DFT results

compound & symmetry & theory & theoretical density [g/cm3] & E_compound − E_competing phases [meV atom⁻¹] & E_coh per atom [eV per atom] & Fermi-level density of states [per eV per atom] \\
\hline
ScAlP (scandium aluminum phosphide) & P4/nmm & r2SCAN+rVV10 & 3.18 & 37 & 4.94 & 0.20 \\